Q: What does HSE06-D3(BJ)//r2SCAN+rVV10 give for the etch step (*O)2SiCl2 + HCl(g) + H2O(g) → (*O)SiCl3 + *OH + H2O(g) (HCl breaking the Si-O back bond, with H2O as the proton's relay; once the site has reacted with 1 HCl) on α-cristobalite SiO2(101) with a surface Cl concentration of 4.9 × 10¹⁴ atoms/cm² (1.63 nm² supercell) (remark: r2SCAN+rVV10 missed its lab check on barriers)?
A: The energy barrier from the adsorbed reactants to the transition state is 1.62 eV, the ΔE‡ measured from the separated reactants is 1.02 eV, the reverse activation energy relative to the adsorbed products is 0.74 eV and the maximum energy increase from any state to any later state along the reaction path, counting desorption is 1.62 eV.

Task: estimate the HSE06-D3(BJ)//r2SCAN+rVV10 with a ωB97M-V cluster correction result for the etch step (*Si)2(*SiH)SiH + HCl(g) → (*Si)2SiHCl + *SiH2 (HCl breaking the Si-Si dimer bond; biaxially strained by +2%) on Si(100)-(2×1), with one H on each dimer atom (1.23 nm² cell) (remark: r2SCAN+rVV10 missed its lab check on barriers).
Answer: energy barrier from the adsorbed reactants to the transition state 1.59 eV and effective activation energy E_a,eff (greatest rise from any state to any later state) 1.59 eV

Q: What does HSE06-D3(BJ)//r2SCAN+rVV10 give for the ligand transfer F* + SiCl4 → Cl* + SiFCl3, which hands Cl to a top Al atom (originally bonded to 3 O and 3 F; already with 2 Cl in place of as many F) on (0001) surface of fluorinated α-Al2O3, 15.3 F atoms/nm² (surface unit cell of 1.37 nm²) (remark: r2SCAN+rVV10 missed its lab check on barriers; a higher saddle may lie on the way; a lower path may exist; a surface atom is also pulled from its site)?
A: The intrinsic activation energy (relative to the adsorbed reactant) is 2.85 eV, the energy of the TS referenced to the separated reactants is 2.37 eV, the reverse activation energy from the adsorbed products is 1.11 eV and the highest overall barrier between any state and a later state, with the desorption step counted is 2.85 eV.

Q: What does HSE06-D3(BJ)//r2SCAN+rVV10 give for the reaction B(CH3)3(g) → B(CH3)2* + CH3* (dissociative adsorption) at two bonded surface atoms (bare Ge and bare Ge) on otherwise hydrogen-covered germanium (110) surface (surface cell area 1.36 nm²) (remark: r2SCAN+rVV10 missed its lab check on barriers)?
A: The activation barrier from the adsorbed state is 0.76 eV, the apparent barrier referenced to separated reactants is 0.30 eV, the reverse barrier is 1.60 eV and the ΔE‡_overall, largest rise from any state to a subsequent one is 0.76 eV.